DFT results

Compound & Symmetry & Case & Theory & Remark & Result \\
\hline
La2ScAlO6 & P-6m2 & - & r²SCAN & - & electron effective mass 0.59 m_e \\
CsSr2Nb3O10 & P4/mmm & - & HSE06 & - & calculated band gap 2.88 eV \\
Zr₆Cr₃Ir₂Pd & Cmmm & - & r²SCAN & - & magnetic moment 0.27 μB/atom \\
In4Ga3P3As4 & R3m & +3% uniaxial strain along [0001] & r²SCAN & - & energy relative to the unstrained cell 8.330 meV/atom; uniaxial stress, positive in tension 3.574 GPa \\
CdZn3S3Te & Cm & - & WC & - & electron effective mass 0.12 m_e \\
Ir₂PdGa₃ & P4/mmm & +4.5% shear strain between [100] and [001] & r²SCAN & without LO-TO splitting & highest zone-center phonon 250 cm-1 \\
Ta₉Sn₂Pb & C2/m & -3.6% biaxial strain in the (100) plane, other dimensions held & r²SCAN & - & density of states within about 0.4 eV of the Fermi level 0.625 states/eV per atom; energy relative to the unstrained cell 72.75 meV/atom; mean in-plane stress, positive in tension -18.89 GPa \\
La₂Y₂GePTe₂ & P2/m & - & AM05 & - & density of states within about 0.4 eV of the Fermi level 0.311 states/eV per atom \\
Mg₂NiN₂ & C2/m & - & PET-MAD-S 1.6 (machine-learned potential) & - & lowest optical phonon at the zone centre (negative if imaginary) 136.2 cm⁻¹ \\
SnPtS₃Se & Cm & +3% uniaxial strain along [001] & MACE-MPA-0+D3(BJ) (machine-learned potential) & - & lowest optical phonon at the zone centre (negative if imaginary) 85.82 cm⁻¹ \\
Ni3RhZr8 & P422 & - & HSE06 & - & bulk modulus 128 GPa \\
RbKZnSn & P21/m & - & DD-r2SCANH & - & calculated band gap 0.91 eV \\
Cd₇Se₅Te₂ & R3̄m & - & r²SCAN & - & density 6.987 g/cm³; mean distance to the nearest neighbour 2.878 Å; lattice constant a 4.091 Å; lattice constant c 70.70 Å; mean distance from the Cd site to its 6 nearest neighbours 2.902 Å \\
ordered Hf₀.₇₅Zr₀.₂₅Cl₂ & R3m & - & r2SCAN+D3(BJ) & - & electron effective mass 0.67 m_e \\
CaTiV₂O₈ & I4̄m2 & - & r2SCAN+D3(BJ) & - & formation energy -2.83 eV/atom \\
CsNaCdS₂ & I4̄m2 & - & LDA & - & calculated band gap 1.67 eV \\
LuAlBr₄Cl₂ & C2 & - & rVV10 & - & electron effective mass 0.55 m_e \\
V₃Zn₆Al₂Ga & C2/m & -0.75% biaxial strain in the (001) plane & PET-OMat-S (machine-learned potential) & - & volume 14.0 Å³/atom \\
ordered Mg₀.₅Zn₀.₅O & R3m & - & PBEsol & - & volume 11.9 Å³/atom \\
ordered Rb₀.₅K₀.₅O & C2/c & - & r²SCAN & - & lowest optical phonon at the zone centre (negative if imaginary) 66.83 cm⁻¹ \\
TiSTe & P-3m1 & -1.5% biaxial strain in the (0001) plane & HSEsol & - & calculated band gap 0.00 eV \\
RbTcF6 & Fm-3m & - & PBEsol & - & calculated band gap 0.00 eV \\
Ti₃MoRu₄ & P4/mmm & - & PBEsol & without LO-TO splitting & highest zone-center phonon 353 cm-1 \\
CaAuGe & P6₃/mmc & on the lattice of CaPtGe & GAM & doubtful: it relaxed to a cell whose proportions differ from the given one's by over 8% & density of states within about 0.2 eV of the Fermi level 0.548 states/eV per atom \\
Ag2CuPbTe4 & I-42m & - & SevenNet-l3i5 (machine-learned potential) & - & elastic constant C44 10.61 GPa; Poisson's ratio (Hill average) 0.404; longitudinal speed of sound in a polycrystal 2.502 km/s; transverse speed of sound in a polycrystal 1.005 km/s; elastic Debye temperature 105.7 K \\
Al₂LaCu & F4̄3m & on the lattice of Mg2LaCu & HSE06 & - & calculated band gap 0.00 eV \\
SrPtSi3 & I4mm & - & AM05 & - & calculated band gap 0.00 eV \\
RbLiTeO4 & I-4 & - & HSE06 & - & calculated band gap 4.94 eV \\
W2TaMo3 & P4mm & on the lattice of Ti2TaMo3 & PBEsol & - & density of states within about 0.2 eV of the Fermi level 0.488 states/eV per atom; Drude plasma energy (mean over directions) 7.259 eV; Drude plasma energy (in the basal plane) 7.386 eV; Drude plasma energy (along c) 6.997 eV; resistivity times mean free path, ρλ (mean over directions) 8.027 10⁻¹⁶ Ω m²; resistivity times mean free path, ρλ (in the basal plane) 7.939 10⁻¹⁶ Ω m² \\
CdI2-type vanadium diiodide & - & +1.5% uniaxial strain along [1-100] & GAM & - & magnetic moment 1.00 μB/atom \\
HfZrGe₂O₈ & I4̄m2 & - & r2SCAN+D3(BJ) & doubtful: it includes the strain energy of another functional's geometry & formation energy -2.83 eV/atom \\
SrIrZn & Imma & - & HSE06 & - & density of states within about 0.2 eV of the Fermi level 0.379 states/eV per atom \\